First-principles data

[WC] NbAu2 (P6/mmm), at 3 GPa: density of states N(E) averaged over approximately E_F ± 0.2 eV = 0.303 states/eV per atom
[DFT (PBE)] MnFe₂Ni₃ (P4/mmm), +0.5% biaxial strain in the (001) plane: density of states N(E) averaged over approximately E_F ± 0.2 eV = 1.061 states/eV per atom, spin polarization near E_F = 6.27 %, largest local spin magnetic moment μ_spin = 2.667 μ_B, strain energy per atom = 0.632 meV per atom, mean in-plane stress σ_∥ (positive = tensile) = 0.101 GPa
[DFT (PBEsol)] β′-NbRu: density of states N(E) averaged over approximately E_F ± 0.2 eV = 1.168 states/eV per atom, mean Fermi velocity ⟨v_F⟩ = 4.659 10⁵ m/s, modulus of rigidity (Hill average) = 61.43 GPa, Young's modulus (Voigt–Reuss–Hill average) = 170.7 GPa, C11 = 347.8 GPa, C12 = 216.6 GPa
[DFT-LDA] SbP₂ (P2₁/m): density of states N(E) averaged over approximately E_F ± 0.2 eV = 0.385 states/eV per atom
[DFT (PBEsol)] WMo2 (P-3m1), +0.5% biaxial strain in the (0001) plane: density of states N(E) averaged over approximately E_F ± 0.2 eV = 0.566 states/eV per atom, mean Fermi velocity ⟨v_F⟩ = 7.492 10⁵ m/s, strain energy per atom = 0.923 meV per atom, mean in-plane stress σ_∥ (positive = tensile) = 2.229 GPa
[DFT (PBEsol)] RuOCl₂, sheet, -1% biaxial strain in its plane: density of states N(E) averaged over approximately E_F ± 0.2 eV = 0.240 states/eV per atom
[DFT (PBEsol)] hcp Fe (P63/mmc) (remark: doubtful): density of states N(E) averaged over approximately E_F ± 0.2 eV = 1.179 states/eV per atom, mean Fermi velocity ⟨v_F⟩ = 3.787 10⁵ m/s
[DFT (PBE)] PtZn (P6₃/mmc): density of states N(E) averaged over approximately E_F ± 0.2 eV = 0.271 states/eV per atom